Relaxed structures from a DFT study of CH3CH2O adsorbed on Rh(111) precovered with 9.9 F per nm²

They can include metastable forms and reference structures, such as a clean host or a free molecule. Learned potentials proposed many of the starting structures, and made any amorphous part.

A slab (C2F10H5ORh64), relaxed in rev-vdW-DF2 with the first 32 atoms held:
82
Lattice="10.7803 0 0 -5.3901 9.336 0 0 0 25" pbc="T T F"
Rh 0 1.556 6
Rh 2.695 1.556 6
Rh 5.39 1.556 6
Rh 8.085 1.556 6
Rh -1.347 3.89 6
Rh 1.347 3.89 6
Rh 4.043 3.89 6
Rh 6.738 3.89 6
Rh -2.695 6.224 6
Rh 0 6.224 6
Rh 2.695 6.224 6
Rh 5.39 6.224 6
Rh -4.043 8.558 6
Rh -1.348 8.558 6
Rh 1.348 8.558 6
Rh 4.043 8.558 6
Rh 1.347 0.778 8.2
Rh 4.043 0.778 8.2
Rh 6.738 0.778 8.2
Rh 9.433 0.778 8.2
Rh 0 3.112 8.2
Rh 2.695 3.112 8.2
Rh 5.39 3.112 8.2
Rh 8.085 3.112 8.2
Rh -1.347 5.446 8.2
Rh 1.347 5.446 8.2
Rh 4.043 5.446 8.2
Rh 6.738 5.446 8.2
Rh -2.695 7.78 8.2
Rh 0 7.78 8.2
Rh 2.695 7.78 8.2
Rh 5.39 7.78 8.2
Rh 4.043 2.344 10.344
Rh 9.429 2.335 10.346
Rh 8.081 4.667 10.338
Rh -2.701 9.329 10.344
Rh 0.002 9.329 10.346
Rh 0.004 0.013 10.379
Rh 8.071 0.014 10.374
Rh 1.354 2.335 10.401
Rh 6.733 2.334 10.435
Rh -0.021 4.654 10.397
Rh 2.668 4.658 10.411
Rh 5.394 4.657 10.396
Rh -1.355 7.001 10.431
Rh 1.331 6.976 10.419
Rh 4.032 7 10.423
Rh 6.739 6.987 10.416
Rh 0.05 1.55 12.528
Rh 2.718 1.544 12.512
Rh 8.053 1.52 12.543
Rh -1.364 3.872 12.493
Rh 4.049 3.873 12.535
Rh 6.706 3.861 12.54
Rh -4.048 8.568 12.534
Rh -1.352 8.574 12.538
Rh 1.342 8.566 12.526
Rh 4.046 8.587 12.507
Rh 5.388 1.556 12.559
Rh 1.364 3.811 12.576
Rh -2.682 6.273 12.568
Rh -0.034 6.27 12.57
Rh 2.722 6.262 12.567
Rh 5.349 6.272 12.559
O 4.01 0.793 13.96
F 9.249 0.566 14.125
F 8.241 3.193 14.115
F 1.366 5.46 14.067
F 6.679 5.452 14.072
F 0.65 2.663 14.236
F -1.343 6.139 14.227
F 4.03 6.583 14.207
F 4.026 3.743 14.454
F 1.321 8.586 14.451
F -4.081 8.653 14.458
C 3.84 0.893 15.436
H 2.826 1.295 15.577
H 4.578 1.645 15.748
H -2.109 8.165 15.735
H -0.35 8.494 15.923
C -1.361 8.886 16.089
H -1.51 9.023 17.171

A slab (C2F10H5ORh64), relaxed in rev-vdW-DF2 with the first 32 atoms held:
82
Lattice="10.7803 0 0 -5.3901 9.336 0 0 0 25" pbc="T T F"
Rh 0 1.556 6
Rh 2.695 1.556 6
Rh 5.39 1.556 6
Rh 8.085 1.556 6
Rh -1.347 3.89 6
Rh 1.347 3.89 6
Rh 4.043 3.89 6
Rh 6.738 3.89 6
Rh -2.695 6.224 6
Rh 0 6.224 6
Rh 2.695 6.224 6
Rh 5.39 6.224 6
Rh -4.043 8.558 6
Rh -1.348 8.558 6
Rh 1.348 8.558 6
Rh 4.043 8.558 6
Rh 1.347 0.778 8.2
Rh 4.043 0.778 8.2
Rh 6.738 0.778 8.2
Rh 9.433 0.778 8.2
Rh 0 3.112 8.2
Rh 2.695 3.112 8.2
Rh 5.39 3.112 8.2
Rh 8.085 3.112 8.2
Rh -1.347 5.446 8.2
Rh 1.347 5.446 8.2
Rh 4.043 5.446 8.2
Rh 6.738 5.446 8.2
Rh -2.695 7.78 8.2
Rh 0 7.78 8.2
Rh 2.695 7.78 8.2
Rh 5.39 7.78 8.2
Rh 0 0.004 10.352
Rh 2.692 0.009 10.381
Rh 5.389 0.011 10.376
Rh 8.078 0.005 10.355
Rh -1.351 2.339 10.358
Rh 1.345 2.337 10.422
Rh 4.038 2.328 10.392
Rh 6.73 2.338 10.425
Rh -0.001 4.663 10.373
Rh 2.689 4.668 10.379
Rh 5.391 4.67 10.388
Rh 8.078 4.662 10.372
Rh -1.35 7 10.432
Rh 1.349 7.005 10.377
Rh 4.037 7.004 10.409
Rh 6.73 7.004 10.379
Rh -0.012 1.552 12.509
Rh 8.09 1.55 12.502
Rh -1.347 3.903 12.523
Rh 1.322 3.87 12.549
Rh 4.041 3.897 12.508
Rh -2.678 6.245 12.533
Rh -0.022 6.242 12.524
Rh -4.046 8.548 12.519
Rh -1.351 8.507 12.549
Rh 1.35 8.546 12.525
Rh 4.038 8.569 12.505
Rh 2.631 1.567 12.639
Rh 5.441 1.554 12.63
Rh 6.76 3.868 12.559
Rh 2.714 6.261 12.558
Rh 5.359 6.265 12.554
O 4.032 0.71 13.922
F 9.42 0.794 14.079
F 1.181 5.529 14.096
F 6.914 5.515 14.1
F 1.61 2.446 14.243
F 6.461 2.481 14.234
F 4.068 6.65 14.198
F -1.358 3.845 14.435
F 4.025 3.852 14.414
F -4.17 8.636 14.439
F 1.437 8.634 14.447
C 4.037 0.762 15.41
H 3.143 1.347 15.67
H 4.943 1.33 15.666
H -0.466 8.144 15.678
H -2.277 8.163 15.676
C -1.366 8.7 15.972
H -1.367 8.783 17.07

A slab (C2F10H5ORh64), relaxed in rev-vdW-DF2 with the first 32 atoms held:
82
Lattice="10.7803 0 0 -5.3901 9.336 0 0 0 25" pbc="T T F"
Rh 0 1.556 6
Rh 2.695 1.556 6
Rh 5.39 1.556 6
Rh 8.085 1.556 6
Rh -1.347 3.89 6
Rh 1.347 3.89 6
Rh 4.043 3.89 6
Rh 6.738 3.89 6
Rh -2.695 6.224 6
Rh 0 6.224 6
Rh 2.695 6.224 6
Rh 5.39 6.224 6
Rh -4.043 8.558 6
Rh -1.348 8.558 6
Rh 1.348 8.558 6
Rh 4.043 8.558 6
Rh 1.347 0.778 8.2
Rh 4.043 0.778 8.2
Rh 6.738 0.778 8.2
Rh 9.433 0.778 8.2
Rh 0 3.112 8.2
Rh 2.695 3.112 8.2
Rh 5.39 3.112 8.2
Rh 8.085 3.112 8.2
Rh -1.347 5.446 8.2
Rh 1.347 5.446 8.2
Rh 4.043 5.446 8.2
Rh 6.738 5.446 8.2
Rh -2.695 7.78 8.2
Rh 0 7.78 8.2
Rh 2.695 7.78 8.2
Rh 5.39 7.78 8.2
Rh 2.684 0 10.343
Rh 4.036 2.34 10.345
Rh 9.428 2.338 10.348
Rh 8.081 4.669 10.336
Rh 0.011 9.335 10.343
Rh 8.081 0.016 10.4
Rh 10.763 0.009 10.415
Rh 1.34 2.333 10.416
Rh 6.731 2.337 10.434
Rh 5.387 4.649 10.372
Rh -0.022 4.662 10.398
Rh 2.664 4.671 10.417
Rh -4.029 7.004 10.384
Rh -1.344 7.014 10.407
Rh 1.326 6.99 10.414
Rh 4.036 6.998 10.424
Rh 2.718 1.54 12.512
Rh 8.037 1.552 12.546
Rh -1.369 3.883 12.492
Rh 4.042 3.879 12.537
Rh 6.685 3.888 12.542
Rh 5.42 6.205 12.498
Rh -2.68 6.268 12.525
Rh -4.039 8.551 12.538
Rh -1.351 8.575 12.535
Rh 1.342 8.575 12.525
Rh 0.054 1.551 12.565
Rh 5.389 1.555 12.558
Rh 1.367 3.831 12.566
Rh 2.74 6.225 12.566
Rh -0.057 6.284 12.58
Rh 4.072 8.496 12.571
O 4.003 0.797 13.96
F 9.411 0.729 14.061
F 8.243 3.193 14.115
F 6.415 5.374 14.14
F 1.346 5.474 14.065
F 0.72 2.697 14.24
F -1.423 6.111 14.222
F 3.658 7.197 14.207
F 1.3 8.72 14.442
F 3.956 3.803 14.46
F -4.061 8.613 14.463
C 3.796 0.905 15.43
H 2.757 1.248 15.545
H 4.482 1.703 15.746
H -2.032 8.148 15.732
H -0.305 8.589 15.979
C -1.344 8.918 16.104
H -1.542 9.056 17.179

A slab (C2F10H5ORh64), relaxed in rev-vdW-DF2 with the first 32 atoms held:
82
Lattice="10.7803 0 0 -5.3901 9.336 0 0 0 25" pbc="T T F"
Rh 0 1.556 6
Rh 2.695 1.556 6
Rh 5.39 1.556 6
Rh 8.085 1.556 6
Rh -1.347 3.89 6
Rh 1.347 3.89 6
Rh 4.043 3.89 6
Rh 6.738 3.89 6
Rh -2.695 6.224 6
Rh 0 6.224 6
Rh 2.695 6.224 6
Rh 5.39 6.224 6
Rh -4.043 8.558 6
Rh -1.348 8.558 6
Rh 1.348 8.558 6
Rh 4.043 8.558 6
Rh 1.347 0.778 8.2
Rh 4.043 0.778 8.2
Rh 6.738 0.778 8.2
Rh 9.433 0.778 8.2
Rh 0 3.112 8.2
Rh 2.695 3.112 8.2
Rh 5.39 3.112 8.2
Rh 8.085 3.112 8.2
Rh -1.347 5.446 8.2
Rh 1.347 5.446 8.2
Rh 4.043 5.446 8.2
Rh 6.738 5.446 8.2
Rh -2.695 7.78 8.2
Rh 0 7.78 8.2
Rh 2.695 7.78 8.2
Rh 5.39 7.78 8.2
Rh 5.389 0.009 10.342
Rh 10.778 0 10.34
Rh 9.428 2.337 10.335
Rh -1.36 6.995 10.344
Rh 1.358 6.997 10.341
Rh 8.082 0.003 10.434
Rh 1.33 2.326 10.397
Rh 4.017 2.332 10.407
Rh 6.738 2.332 10.389
Rh 2.678 4.648 10.406
Rh -0.006 4.67 10.414
Rh 5.38 4.663 10.44
Rh 8.085 4.656 10.401
Rh 4.041 7.01 10.393
Rh 6.728 7.01 10.399
Rh -2.697 9.334 10.408
Rh -0.021 1.546 12.491
Rh 5.396 1.518 12.518
Rh 8.057 1.537 12.528
Rh -2.674 6.233 12.524
Rh -0.001 6.244 12.503
Rh 2.672 6.241 12.52
Rh -1.33 8.544 12.493
Rh -3.995 8.566 12.546
Rh 1.35 8.554 12.526
Rh 4.009 8.553 12.53
Rh 2.702 1.495 12.56
Rh -1.321 3.928 12.55
Rh 1.294 3.929 12.565
Rh 4.035 3.881 12.598
Rh 6.726 3.892 12.583
Rh 5.393 6.216 12.582
O 5.378 4.719 14.004
F 9.663 0.893 14.135
F 7.951 3.065 14.123
F 2.747 3.153 14.121
F 5.296 7.683 14.113
F 0.018 7.773 14.082
F 2.065 0.347 14.227
F -0.012 3.938 14.233
F 5.352 1.362 14.433
F 2.634 6.237 14.45
F -2.67 6.253 14.451
C 5.379 4.994 15.453
H 4.477 5.605 15.615
H 6.283 5.603 15.611
H 4.488 3.112 16.06
H 6.278 3.12 16.067
C 5.38 3.719 16.258
H 5.375 4.014 17.319

A slab (C2F10H5ORh64), relaxed in rev-vdW-DF2 with the first 32 atoms held:
82
Lattice="10.7803 0 0 -5.3901 9.336 0 0 0 25" pbc="T T F"
Rh 0 1.556 6
Rh 2.695 1.556 6
Rh 5.39 1.556 6
Rh 8.085 1.556 6
Rh -1.347 3.89 6
Rh 1.347 3.89 6
Rh 4.043 3.89 6
Rh 6.738 3.89 6
Rh -2.695 6.224 6
Rh 0 6.224 6
Rh 2.695 6.224 6
Rh 5.39 6.224 6
Rh -4.043 8.558 6
Rh -1.348 8.558 6
Rh 1.348 8.558 6
Rh 4.043 8.558 6
Rh 1.347 0.778 8.2
Rh 4.043 0.778 8.2
Rh 6.738 0.778 8.2
Rh 9.433 0.778 8.2
Rh 0 3.112 8.2
Rh 2.695 3.112 8.2
Rh 5.39 3.112 8.2
Rh 8.085 3.112 8.2
Rh -1.347 5.446 8.2
Rh 1.347 5.446 8.2
Rh 4.043 5.446 8.2
Rh 6.738 5.446 8.2
Rh -2.695 7.78 8.2
Rh 0 7.78 8.2
Rh 2.695 7.78 8.2
Rh 5.39 7.78 8.2
Rh 2.696 0 10.344
Rh -0.006 4.667 10.348
Rh 2.701 4.662 10.341
Rh 1.356 7.018 10.342
Rh 6.732 7.002 10.341
Rh 5.401 0.002 10.38
Rh -1.338 2.32 10.421
Rh 1.35 2.333 10.424
Rh 4.049 2.318 10.416
Rh 6.747 2.341 10.425
Rh -2.685 4.69 10.383
Rh 5.382 4.686 10.385
Rh -1.329 7.016 10.398
Rh 4.047 7 10.44
Rh -5.377 9.325 10.387
Rh 2.722 9.329 10.412
Rh -1.347 3.922 12.536
Rh 1.339 3.904 12.512
Rh 4.019 3.894 12.52
Rh 6.738 3.924 12.501
Rh -2.66 6.236 12.515
Rh -0.008 6.234 12.509
Rh 2.651 6.208 12.506
Rh -4.021 8.534 12.491
Rh -1.313 8.54 12.51
Rh 1.349 8.534 12.526
Rh 0.026 1.606 12.561
Rh 2.677 1.589 12.56
Rh 5.42 1.595 12.567
Rh 8.05 1.615 12.559
Rh 4.03 8.492 12.623
Rh 5.342 6.195 12.679
F 4.068 0.697 14.079
F 9.375 0.779 14.089
F 1.323 5.443 14.088
F -2.924 7.6 14.139
F 1.339 1.479 14.219
F 6.739 1.851 14.214
F 6.402 5.084 14.193
O 4.878 7.488 14.168
F 3.822 3.917 14.439
F 1.353 8.348 14.445
F -1.324 3.974 14.453
H 4.081 6.019 15.402
C 4.23 7.113 15.422
H 3.243 7.609 15.434
H 6.107 7.063 16.494
H 5.273 8.65 16.528
C 5.13 7.561 16.552
H 4.65 7.29 17.505
